Compound; Space group; Theory; Calculated energy band gap [eV]; experimental value
Cu2GaAlSe4; I-4, No. 82; HSE06; 1.78; CuAl0.5Ga0.5Se2 (alloy): band gap = 2.21 eV (single crystal, 10 K, from A exciton series, wavelength-modulated reflectivity)
chalcopyrite lithium gallium telluride; I-42d, No. 122; DD-RSH-CAM with spin-orbit coupling; 2.67; band gap = 2.41 eV (chalcopyrite, single crystal, 298 K)
Cu2MgSiTe3S; Cm, No. 8; HSE06; 1.72; -
Ag2CdSiTe4; I-42m, No. 121; HSE06+D3; 1.24; -